| crystal | symmetry | system | method | remark | result |
|---|---|---|---|---|---|
| tri-alpha-PbO2-type zinc tantalate | - | arsenic interstitial | the study of a defect (r2SCAN, against HSE06's band edges) | - | E<sub>f</sub>(defect) at E<sub>F</sub> = (E<sub>V</sub> + E<sub>C</sub>)/2 for the most favorable chemical potentials 0.71 eV; interstitial E<sub>f</sub> at E<sub>F</sub> = E<sub>g</sub>/2 (elemental chemical potential) 0.71 eV |
| Heusler MgNi<sub>2</sub>Sn | - | - | r2SCAN | - | compression modulus 129 GPa |
| K<sub>3</sub>MnV<sub>2</sub>O<sub>8</sub> | C2/m | (201) slab, on: anion | r2SCAN+U | - | energy of adsorption E<sub>ad</sub> of H bound to an anion -1.05 eV |
| La<sub>3</sub>Si | Pnma | - | r2SCAN | the magnetic order is undecided | net magnetic moment μ 0.24 μB per atom |
| LaPdSb | P6<sub>3</sub>mc | - | r2SCAN | - | formation enthalpy -1.27 eV per atom |
| ZnInSbSe | R3m | - | HSE06 | - | calculated E<sub>gap</sub> 0.19 eV |
| AuO2 | P42/mnm | - | r2SCAN | - | net magnetic moment μ 0.00 μB per atom |
| ordered CdSiSb<sub>1.5</sub>P<sub>0.5</sub> | C2 | (001) slab | r2SCAN | may be polar | specific surface energy 0.64 J/m^2 |
| Fe<sub>6</sub>CoAl | R-3m | - | r2SCAN | - | formation enthalpy -0.13 eV per atom |
| Tb<sub>2</sub>PdGe<sub>2</sub> | C2/m | - | r2SCAN | - | ρ 9.04 g/cm³; energy above the convex hull of competing phases 18 meV atom⁻¹; DOS at E<sub>F</sub> 0.46 per eV per atom |
| TeSO<sub>5</sub> | P-1 | - | r2SCAN | - | formation enthalpy -1.21 eV per atom |
| Zr<sub>4</sub>BN<sub>3</sub> | R-3m | - | r2SCAN | - | net magnetic moment μ 0.00 μB per atom |
| Zr3Mn2Ni4 | P-1 | (014) surface | r2SCAN | - | specific surface energy 2.25 J/m^2 |
| MgB<sub>2</sub>C<sub>2</sub> | Pnnm | - | the study of doping limits (r2SCAN, against HSE06's band edges) | - | n-type Fermi-level pinning position below the conduction band edge 0.15 eV; p-type pinning level E<sub>pin</sub> − E<sub>VBM</sub> 0.11 eV |
| Nb<sub>5</sub>Ge<sub>3</sub>B | P6<sub>3</sub>/mcm | (10-10) slab | the study of adsorption in HSE06 (starting from r2SCAN's structures) | - | H adsorption energy (HSE06) -1.05 eV; N adsorption energy (HSE06) -1.26 eV; E<sub>ads</sub>(H) − E<sub>ads</sub>(N) (HSE06) 0.22 eV |
| Sr2PbO4 | Pbam | - | r2SCAN+rVV10 | - | rigidity modulus 51 GPa; modulus of elasticity 131 GPa |